Simulation summary

- Sr2ScO3H (I4mm): r2SCAN (remark: without LO-TO splitting) maximum zone-center phonon frequency (no LO-TO splitting) 1050 1/cm
- Si2SeS2 (Cc, monoclinic): N12 (remark: without LO-TO splitting) maximum zone-center phonon frequency (no LO-TO splitting) 587 1/cm
- LiBaBi (P6_3/mmc, hexagonal): PBEsol θD from the mean sound velocity 200.8 K
- CaPtZnAl2 (I4mm): PBEsol (remark: without LO-TO splitting) maximum zone-center phonon frequency (no LO-TO splitting) 321 1/cm
- Mg4S2SeTe (Cm, monoclinic): MACE-MPA-0 (machine-learned potential) bulk modulus B0 45 GPa
- ZnZrPbO5 (P-1, triclinic): SevenNet-0 (machine-learned potential) (remark: without LO-TO splitting) maximum zone-center phonon frequency (no LO-TO splitting) 660 1/cm
- ordered Sr0.5Ba0.5F2 (R-3m, rhombohedral): HSE12 calculated minimum direct energy gap 9.363 eV
- CuSiAsO (R3m, rhombohedral): PBEsol+D3 (remark: doubtful: it includes the strain energy of another functional's geometry) formation energy from the elements -0.59 eV/atom
- In4AuSb5 (Imm2): PBEsol+D3 DOS within ~0.2 eV of EF 0.471 states/eV per atom
- V2NbMo (P4/mmm): MACE-MPA-0 (machine-learned potential) minimum optical phonon frequency ω_min at the Γ point (imaginary modes negative) 119.7 1/cm
- HfPt2 (Cmcm, orthorhombic): LDA DOS within ~0.2 eV of EF 0.607 states/eV per atom
- In3Al2P4Sb (R3m), +1.5% biaxial strain in the (0001) plane: PBEsol minimum optical phonon frequency ω_min at the Γ point (imaginary modes negative) 29.49 1/cm